{"formula": "CuRuTi2", "sg": "Fm-3m", "xc": "GGA-PBEsol", "bulk modulus [GPa]": 187}
{"formula": "N2NaTa", "sg": "R-3m", "xc": "GGA-PBEsol", "bulk modulus [GPa]": 143}
{"formula": "WPtRh", "sg": "I4mm", "xc": "MACE-MPA-0 (machine-learned potential)", "bulk modulus [GPa]": 271}
{"formula": "Cu2Ga2Se5Zn", "sg": "Cm", "xc": "MACE-MPA-0 (machine-learned potential)", "bulk modulus [GPa]": 58}